First-principles data

BEEF-vdW gives Nb substituting for Ta in ZrTaS2Te2 in P3m1 (1 in 4) (remark: doubtful: it includes the strain energy of another functional's geometry) a substitution energy of -0.26 eV. HISS+SOC gives the (010) surface plane of BaMgSi (barium magnesium silicide) in No. 62 (7.1 Å slab) a calculated band gap of 0.20 eV. r2SCAN+rVV10 gives Mn substituting for Ru (next to 3 Al, 1 Co, 7 Cu and 3 Ru) in Ru2CoCu4Al in R3m (1 in 8) a substitution energy of -0.44 eV. mTASK gives Ag5Sn in C2/m a calculated band gap of 0.00 eV. r2SCAN+D3(BJ)-ATM predicts that V4InAlC2 in P-6m2 has a density of states within about 0.2 eV of the Fermi level of 0.598 states/eV per atom. MACE-MPA-0 (machine-learned potential) gives As1 Ba3 Ca3 P5 in No. 146 a formation energy of -1.04 eV/atom. SOGGA11 gives a neutral Ba self-interstitial in Ba$_2$Mg$_4$GaSn$_3$ intermetallic in No. 115 (cell size N$_{atoms}$ = 30) a density of states within about 0.4 eV of the Fermi level of 0.229 states/eV per atom. AM05 predicts that Ba substituting for La in LaScGeO5 in C2/c (1 in 4) (remark: doubtful: it includes the strain energy of another functional's geometry) has a substitution energy of 3.83 eV. DFT (PBEsol) predicts that Na incorporated on the Ca sublattice (8-fold site) in Ca$_2$Ir$_2$GaSi (calcium iridium gallium silicide) in No. 99 (1 out of 8) has a substitution energy of 1.07 eV. hybrid DFT (HSE06) gives the (10-10) surface plane of Sr$_5$Mg intermetallic in No. 189 (18.2 Å slab) (remark: doubtful) a density of states within about 0.2 eV of the Fermi level of 0.710 states/eV per atom. HSEsol gives the ordered NiGa$_{0.8}$Al$_{0.2}$(110) surface in No. 123 (6.1 Å slab) a work function of 4.88 eV. DFT (PBEsol) predicts that Li3CeBi2 in C2/m has a net magnetic moment of 0.16 μB/atom. DFT (r2SCAN) predicts that Rh$_2$AgSn$_4$ intermetallic in No. 166 has a volume of 21.2 Å³/atom. rMS-RPBEl predicts that Sb incorporated on the Ti sublattice in ScAgTiS$_4$ (scandium silver titanium sulfide) in No. 74 (1 out of 4) (remark: doubtful: it includes the strain energy of another functional's geometry) has a substitution energy of 3.53 eV. DFT (r2SCAN) predicts that the (10-10) surface plane of LiRhSe$_2$ (lithium rhodium selenide) in No. 164 (16.3 Å slab) has a mean distance to the nearest neighbour of 2.527 Å, a distance between the film's outermost nuclei of 15.00 Å and a shortest distance between two atoms of 2.390 Å. optPBE-vdW gives Cl5 Cr1 F1 La1 in No. 107 (remark: doubtful) a hole mass (harmonic mean over directions) of 3.398 m_e. PBEsol+DMFT predicts that MoCo$_8$ intermetallic in No. 139 has a largest lasting moment of a d shell in the paramagnet of 0.474 μB, a largest instantaneous moment of a d shell of 1.762 μB and a mass enhancement of the quasiparticles of 1.809. DFT (r2SCAN) predicts that the (11-20) surface plane of RuRh$_2$Co intermetallic in No. 166 (6.6 Å slab) (remark: doubtful) has a surface energy of 2.54 J/m2. r2SCAN+SOC predicts that Sb incorporated on the Ge sublattice (site 1 of 11) in SnGe$_{11}$ (tin germanide) in No. 6 (1 out of 44) (remark: doubtful) has a density of states within about 0.4 eV of the Fermi level of 0.105 states/eV per atom. hybrid DFT (HSE06) predicts that the ordered Mg$_{0.2}$Zn$_{0.8}$Se$_{0.8}$Te$_{0.2}$(010) surface in No. 8 (8.2 Å slab) has a calculated smallest direct gap of 2.963 eV. DFT (r2SCAN) gives Cs1 Hg2 Se3 Te1 Tl1 in No. 1 a mean electron effective mass of 0.34 m_e. DFT (r2SCAN) gives Pb incorporated on the Ge sublattice in As1 Ge2 Pd6 in No. 157 (1 out of 12) a lattice constant a of 6.830 Å, a lattice constant c of 3.418 Å, a mean distance from the doped site to its 9 nearest neighbours of 2.791 Å and a change in volume per atom of 1.365 %. HISS gives the (11-20) surface plane of PbSnSe$_2$ (lead tin selenide) in No. 166 (4.3 Å slab) an electron affinity of 3.28 eV. DFT (PBEsol) predicts that Si incorporated on the In sublattice (site 1 of 2) in MgIn$_2$HfO$_6$ (magnesium indium hafnium oxide) in No. 146 (1 out of 8) has a substitution energy of -0.95 eV.